DFT results

HSE06 hybrid DFT run on zincite (ZnO), Ni replacing Zn, charge +1, spin 3/2, about C3v symmetry, nucleus: Zn with 4 O at 1.96 to 2.03 Å, 3.22 Å from the atom with the most spin, mean of 3 alike finished: ⁶⁷Zn electric quadrupole coupling e²qQ/h = 10.4 MHz, η_EFG = 0.23, Voronoi spin population of the atom = 0.003 electrons, atomic s spin population ρ_s (PAW sphere) = -0.001 electrons, net p-electron spin within the atom's projector augmented-wave sphere = 0.001 electrons, integrated d spin density inside the atomic PAW sphere = 0.003 electrons
DD-PBE0 on HSE06 geometries run on Ga1 In1 O4 Zn1 (P2/m), Sn replacing In next to a Zn-on-Ga antisite defect, Ga and Zn ordered in rows, charge +1, spin 1/2, on the In site with 6 O at a mean 2.19 Å, about Cs symmetry, nucleus: Zn with 4 O at 1.97 Å, part of the defect, 2.52 Å from the atom with the most spin finished: ⁶⁷Zn electric quadrupole coupling e²qQ/h = 7.90 MHz, Voronoi spin population of the atom = 0.008 electrons